First-principles data

Compound, Symmetry, System, Functional, Remark, Result
Sr2NbHfO6, P4/mmm, -, MACE-MPA-0 (machine-learned potential), without LO-TO splitting, highest Γ-point phonon frequency 689 cm-1
CuNi4GaSe8, F-43m, -0.75% (110) biaxial strain, PBE, -, electronic density of states near the Fermi level (within about 0.4 eV) 0.582 states/eV per atom
BaCaCd4Sb4, P2/m, uniaxially strained by +4.5% along [010], PET-OMat-S (machine-learned potential), -, E_strained − E_unstrained 9.413 meV per atom; σ_uniaxial (tensile > 0) 2.108 GPa
Cu2GaAlO4, P-3m1, -, MACE-MPA-0 (machine-learned potential), -, V/N 11 Å3/atom